Computed values

According to r2SCAN meta-GGA, Li2TiWO6 [Pmm2] has a computed band-gap energy of 1.6 eV.
At the BLYP+D3 level, ZnSnSb2 (zinc tin antimonide) [I-42d] (uniaxially strained by +1.6% along [001], zero transverse strain) shows a computed band-gap energy of 0.0 eV. Experimentally, unstrained ZnSnSb2 (chalcopyrite, I-42d) has a band gap of 0.4 eV (298 K).
At the r2SCAN meta-GGA level, Hf3NbFe8 [P3m1] (nonmagnetic calculation) shows a computed band-gap energy of 0.0 eV.
According to HSE06@PBE, a two-dimensional (2D) nanosheet of ordered In0.5Ga0.5Se has a computed band-gap energy of 2.4 eV.
At the r2SCAN meta-GGA level, ordered In0.625Ga0.375Te [C2] (sheared by +2.25% between the [100] and [010] axes) shows a computed band-gap energy of 0.4 eV.
According to WC, a two-dimensional (2D) nanosheet of NiTe (nickel monotelluride) has a computed band-gap energy of 0.0 eV.
According to BLYP, CrNi3 [R-3m] has a computed band-gap energy of 0.0 eV.
According to HSE06@PBE, ordered Ga0.5AlIn0.5O3 [Cm] (+1% equibiaxial strain in (001)) has a computed band-gap energy of 3.8 eV.
According to DFT-LDA, tetragonal lead(II) titanate [P4mm] has a computed band-gap energy of 1.5 eV.
At the DFT (PBEsol) level, MnFePd3Ni3 [P-4m2] (uniaxially strained by +1% along [110], zero transverse strain) shows a computed band-gap energy of 0.0 eV.
According to r2SCAN meta-GGA, gamma′-Cu3Al has a computed band-gap energy of 0.0 eV.
According to AM05, MnVSb2 [P-3m1] has a computed band-gap energy of 0.0 eV.
According to HSE06+D3(BJ)-ATM, ordered Hf0.5Zr0.25Ti0.25O2 [C222] (+1.2% equibiaxial strain in (001)) has a computed band-gap energy of 4.6 eV.
At the r2SCAN meta-GGA level, ordered Hf0.2Ti0.8S0.6Se1.4 [P3m1] (+2.4% equibiaxial strain in (0001)) (remark: doubtful: the gap is so narrow that the bands may be crossed or inverted) shows a computed band-gap energy of 0.0 eV.
According to DFT-LDA, Al2SeS [P-6m2] has a computed band-gap energy of 1.2 eV.
At the PBE+D3(BJ) level, ordered AlTe0.5Se0.375S0.125 [P3m1] shows a computed band-gap energy of 0.9 eV.